crystal & symmetry & functional & formation energy from the elements [eV per atom] \\
\hline
CePt2Be2 & P-3m1 & GGA-PBE & -0.6 \\